Calculated properties

PET-OMat-S (machine-learned potential) predicts that Cl substituting for S in ZrOS in P213 (1 in 8) has a ΔE_sub of -0.3 eV. DFT (r2SCAN) predicts that an indium atom occupying a zinc lattice site in AlGaO4Zn in Imma (1-in-4 replacement) has a ΔE_sub of 2.4 eV. DFT (LDA) gives S substituting for C in WMoC2 in P-3m1 (1 in 18) a ΔE_sub of -0.5 eV. DFT (PBEsol) predicts that a lead atom occupying an indium lattice site in AlInO3 in R3c (1-in-8 replacement) has a ΔE_sub of 2.4 eV. DFT (PBEsol) predicts that a zinc atom occupying a gallium lattice site (site 2 of 2) in ordered Ga0.5Al0.5As in Cm (1-in-9 replacement) has a ΔE_sub of 0.9 eV. PET-OMat-S (machine-learned potential) gives an antimony atom occupying a rhenium lattice site in MoReS2Te2 in Imm2 (1-in-4 replacement) a ΔE_sub of 2.4 eV. PBE+D3(BJ) predicts that Ta substituting for Nb in WNbS3Te in P3m1 (1 in 4) has a ΔE_sub of 0.2 eV. DFT (LDA) gives a tungsten atom occupying a niobium lattice site in rhombohedral KNbO3 (1-in-7 replacement) (remark: doubtful: it includes the strain energy of another functional's geometry) a ΔE_sub of 1.7 eV.